crystal & space group & system & method & remark & computed electronic band gap [eV] & lab value \\
\hline
monoclinic In$_6$GaSn$_2$ & C2/m, #12 & - & BEEF-vdW & - & 0.00 & - \\
tetragonal Fr$_2$AgAuCl$_6$ (100) & I4/mmm, #139 & 3.6 Å thick film & hybrid DFT (HSE06) & - & 2.56 & - \\
Ca2IrRhAl & Imm2 & - & hybrid DFT (HSE06) & - & 0.00 & - \\
trigonal Ir$_2$InO$_6$ (11$\bar{2}$0) & P$\bar{3}$1m, #162 & 5.1 Å thick film & HISS & - & 0.92 & - \\
tetragonal LaRhNiAl$_2$ & P4/nmm, #129 & - & hybrid DFT (HSE06) & - & 0.00 & - \\
cubic Ti$_6$In$_2$Se & Fm$\bar{3}$m, #225 & - & revPBE0 & - & 0.26 & - \\
AgIn2Sn2 & I4mm & - & HISS & - & 0.00 & - \\
KCNS & - & (010) film, about 13 Å thick & HSE06@PBE & - & 5.29 & - \\
tetragonal YIrPtSi$_2$ (100) & P4/nmm, #129 & 6.1 Å thick film & HSE12 & - & 0.00 & - \\
monoclinic Hf$_5$SSe$_8$Te & Cm, #8 & - & HSE03 & - & 0.85 & - \\
Fe$_3$Co$_4$ & - & (001) film, parent-cubic {100} orientation, thickness of about 10 Å, with replacement of the outermost cobalt by nickel & DFT (LDA) & - & 0.00 & - \\
orthorhombic CsMgZn$_3$As$_3$ & Pmm2, #25 & - & DFT (LDA) & doubtful: the gap is so narrow that the bands may be crossed or inverted & 0.12 & - \\
orthorhombic Sc$_3$ZnS & Cmcm, #63 & - & DFT (r2SCAN) & - & 0.00 & - \\
monoclinic MgSnGe$_2$O$_6$ & C2/c, #15 & - & r²SCAN+rVV10 & - & 2.25 & - \\
V9Ir & C2/m & (100) surface, 18.0 Å film & HSEsol & - & 0.00 & - \\
tetragonal MnCo$_4$ & I4/m, #87 & - & HISS & - & 0.00 & - \\
LiNaSe2Zn(110) surface & C2/m & 3.8-Å-thick slab & HISS & - & 3.89 & - \\
tetragonal WRhNi$_6$ (100) & I4/mmm, #139 & 9.1 Å thick film & hybrid DFT (HSE06) & - & 0.00 & - \\
CaB2C2 & I4/mcm & (100) surface, 8.0 Å film & DFT-PBEsol & - & 1.52 & - \\
orthorhombic Zr$_2$Pt$_2$SiGe & Pmn2$_1$, #31 & - & hybrid DFT (HSE06) & - & 0.00 & - \\
monoclinic yttrium oxide (001) & C2/m, #12 & 22.5 Å thick film & DFT-PBEsol & - & 1.02 & bulk Y2O3 (Ia-3): band gap = 5.5 eV \\
CoPt3Cu3Ni & C2 & - & hybrid DFT (HSE06) & - & 0.00 & - \\
Mn4Al3 & - & (001) film, about 10 Å thick ({100} on the underlying cubic axes), with In for the outermost Al & DFT-PBEsol & - & 0.00 & - \\
tetragonal Ti$_4$MoC$_4$ (100) & I4/m, #87 & 13.5 Å thick film & hybrid DFT (HSE06) & - & 0.00 & - \\